Computed values

When Ir substituting for Sr in SrSnO3 (Imma) (1 in 8) is calculated with SevenNet-0 (machine-learned potential), the ΔE$_{sub}$ is 8.50 eV.

We ran HSE06 on Zr$_\text{La}$ (6-fold site) in Al$_2$La$_3$ (P4/mbm, #127) (1 out of 18) (remark: doubtful: it includes the strain energy of another functional's geometry) and found that its ΔE$_{sub}$ is 0.85 eV.

When Sb$_\text{Ge}$ (6-fold site) in Al$_6$Ge$_5$ (R$\bar{3}$c, #167) (1 out of 30) is calculated with PBEsol (remark: doubtful), the ΔE$_{sub}$ is 0.58 eV.

We ran PBEsol on Ag$_\text{Si}$ in Cu$_2$Se$_4$SiZn (Pmn2$_1$, #31) (1 out of 4) and found that its ΔE$_{sub}$ is 1.94 eV.

When Cd$_\text{Si}$ in β-Si$_2$W (1 out of 18) is calculated with PBEsol, the ΔE$_{sub}$ is 2.08 eV.

We ran WC on Ag$_\text{Mo}$ in MoTa$_2$W (F$\bar{4}$3m, #216) (1 out of 8) (remark: doubtful: it includes the strain energy of another functional's geometry) and found that its ΔE$_{sub}$ is 2.14 eV.

When Cu substituting for Rh in LaRhNiAl2 (Cmme) (1 in 6) is calculated with HSE06, the ΔE$_{sub}$ is 2.10 eV.

When Y$_\text{Ba}$ (12-fold site) in Ba$_3$Nb$_2$O$_9$Sr (P$\bar{3}$m1, #164) (1 out of 9) is calculated with SevenNet-0+D3(BJ) (machine-learned potential), the ΔE$_{sub}$ is -0.01 eV.